* TaRh5 (space group P-62m): r²SCAN+SOC mean density of states in a window of roughly ±0.2 eV centred on EF 1.168 states/eV per atom
* MoTiNb2 (space group Cmm2): HISS mean density of states in a window of roughly ±0.2 eV centred on EF 0.992 states/eV per atom, mean Fermi velocity ⟨vF⟩ 3.679 10⁵ m/s
* Sn2ZrSc3 (space group P-4m2): LDA mean density of states in a window of roughly ±0.2 eV centred on EF 0.757 states/eV per atom
* ordered W0.5Mo0.5N (space group P3m1): PBEsol mean density of states in a window of roughly ±0.2 eV centred on EF 0.649 states/eV per atom, mean Fermi velocity ⟨vF⟩ 3.700 10⁵ m/s, Hill-averaged shear modulus GH 77.43 GPa, modulus of elasticity (Hill average) 214.0 GPa, elastic modulus C11 373.8 GPa, elastic modulus C12 208.5 GPa
* NbAsP (space group P4/nmm), at the lattice parameters of HfAsP: r2SCAN mean density of states in a window of roughly ±0.2 eV centred on EF 0.395 states/eV per atom, ħω_p (directional average) 4.393 eV, bare in-plane plasma frequency ωp,ab 4.975 eV, intraband plasma energy for polarisation parallel to the c axis 2.900 eV, direction-averaged resistivity scaling figure of merit (ρ0λ) 14.98 10⁻¹⁶ Ω m², ρλ figure of merit for basal-plane transport 11.89 10⁻¹⁶ Ω m²
* Ni2LaMgP2 (space group P-3m1), under biaxial strain of -1% in the (11-20) plane: r2SCAN mean density of states in a window of roughly ±0.2 eV centred on EF 0.463 states/eV per atom, ΔE vs. the undeformed cell 2.085 meV per atom, avg. in-plane stress (+ = tension) -2.168 GPa
* GaInTe (space group P3m1), -1% axial strain in the [0001] direction: AM05 mean density of states in a window of roughly ±0.2 eV centred on EF 0.321 states/eV per atom, mean Fermi velocity ⟨vF⟩ 7.799 10⁵ m/s
* orthorhombic Cu2GeSe3, under biaxial strain of +0.5% in the (001) plane: AM05 mean density of states in a window of roughly ±0.2 eV centred on EF 0.152 states/eV per atom
* Hf6O (space group P-31m): r2SCAN mean density of states in a window of roughly ±0.2 eV centred on EF 0.475 states/eV per atom
* SrGe2 (space group R-3m): rev-vdW-DF2 mean density of states in a window of roughly ±0.2 eV centred on EF 0.165 states/eV per atom, mean Fermi velocity ⟨vF⟩ 4.735 10⁵ m/s
* Al4AsN3 (space group P3m1): PBEsol mean density of states in a window of roughly ±0.2 eV centred on EF 0.168 states/eV per atom
* WNb2B6 (space group R-3m), at the lattice parameters of Mo2WB6: HISS mean density of states in a window of roughly ±0.2 eV centred on EF 0.319 states/eV per atom
* ZrHfSe2Te2 (space group P2/m): rVV10 mean density of states in a window of roughly ±0.2 eV centred on EF 0.181 states/eV per atom, Hill-averaged shear modulus GH 19.57 GPa, modulus of elasticity (Hill average) 48.57 GPa, Poisson's ratio (Hill) 0.241
* ordered LaSe0.75S0.25 (space group Pm-3m), at the lattice parameters of Y4Se3S: LDA (remark: doubtful: the k-mesh, or the interpolation on it, may be too coarse) mean density of states in a window of roughly ±0.2 eV centred on EF 0.377 states/eV per atom
* Al3Pd2Sr (space group P6/mmm): LDA mean density of states in a window of roughly ±0.2 eV centred on EF 0.610 states/eV per atom
* Hg3AuPt2 (space group P4/mmm), pressurized to 3 GPa: HISS mean density of states in a window of roughly ±0.2 eV centred on EF 0.221 states/eV per atom
* AlZr2Mg (space group P4/mmm): PBEsol mean density of states in a window of roughly ±0.2 eV centred on EF 0.685 states/eV per atom, mean Fermi velocity ⟨vF⟩ 3.506 10⁵ m/s, Hill-averaged shear modulus GH 43.13 GPa, modulus of elasticity (Hill average) 110.2 GPa, elastic modulus C11 129.1 GPa, elastic modulus C12 72.88 GPa
* PdMoTi4 (space group P4/mmm): r²SCAN+SOC mean density of states in a window of roughly ±0.2 eV centred on EF 1.216 states/eV per atom
* Ni2B (space group I4/mcm), under biaxial strain of -2% in the (001) plane: PBEsol mean density of states in a window of roughly ±0.2 eV centred on EF 0.555 states/eV per atom, ΔE vs. the undeformed cell 11.08 meV per atom, avg. in-plane stress (+ = tension) -10.88 GPa
* RuCrZrTi (space group P4mm): OFR2 mean density of states in a window of roughly ±0.2 eV centred on EF 0.852 states/eV per atom, mean Fermi velocity ⟨vF⟩ 3.432 10⁵ m/s, electron spin polarization in an energy window around EF -65.48 %, largest local magnetic moment (spin contribution) 1.823 μ_B
* PbGe3Si (space group Imm2): WC mean density of states in a window of roughly ±0.2 eV centred on EF 0.108 states/eV per atom
* ordered Sn0.5Ge0.5 (space group Cmc21): optB88-vdW mean density of states in a window of roughly ±0.2 eV centred on EF 0.509 states/eV per atom, mean Fermi velocity ⟨vF⟩ 8.358 10⁵ m/s
* C15 NbCr2 (space group Fd-3m), +2.4% uniaxial strain along [110], other dimensions held: HSE06 mean density of states in a window of roughly ±0.2 eV centred on EF 0.578 states/eV per atom, ΔE vs. the undeformed cell 8.171 meV per atom, uniaxial stress (tension positive) 7.759 GPa
* AlZnMo4C2 (space group P-6m2): HSE06 mean density of states in a window of roughly ±0.2 eV centred on EF 0.337 states/eV per atom
* In4TiN5 (space group I-4m2): TM mean density of states in a window of roughly ±0.2 eV centred on EF 0.232 states/eV per atom
* Mo2NbSi6 (space group C222): N12 mean density of states in a window of roughly ±0.2 eV centred on EF 0.295 states/eV per atom
* Ti3Te5Se (space group R3): HSE06+D3(BJ) mean density of states in a window of roughly ±0.2 eV centred on EF 0.294 states/eV per atom
* ScZrAu6 (space group P4/mmm), on the lattice of ScZrRh6: WC mean density of states in a window of roughly ±0.2 eV centred on EF 0.852 states/eV per atom
* Ga3ZnZr2 (space group R-3m): WC mean density of states in a window of roughly ±0.2 eV centred on EF 0.517 states/eV per atom
* PtPdH6 (space group R-3), under biaxial strain of +1.6% in the (10-10) plane: r²SCAN+SOC mean density of states in a window of roughly ±0.2 eV centred on EF 0.127 states/eV per atom, ΔE vs. the undeformed cell 1.021 meV per atom, avg. in-plane stress (+ = tension) 1.247 GPa
* Sn2AgMgSr (space group I-4m2), -3% axial strain in the [001] direction: HSE03 mean density of states in a window of roughly ±0.2 eV centred on EF 0.206 states/eV per atom, uniaxial stress (tension positive) -2.548 GPa
* PtSrSb (space group P-6m2): SCAN mean density of states in a window of roughly ±0.2 eV centred on EF 0.470 states/eV per atom, mean Fermi velocity ⟨vF⟩ 6.437 10⁵ m/s